Mo diffusion along the Σ5(210)[001] STGB in fcc Ir / DFT (PBEsol) (remark: the same calculation in r2SCAN missed its lab check) / E_m(Mo_Ir–V_Ir) along [001] 1.74 eV / E_m(Mo_Ir–V_Ir) along [1-20] 2.07 eV / Mo interstitial/interstitialcy migration energy, [001] direction 1.51 eV / Mo interstitial/interstitialcy migration energy, [1-20] direction 1.92 eV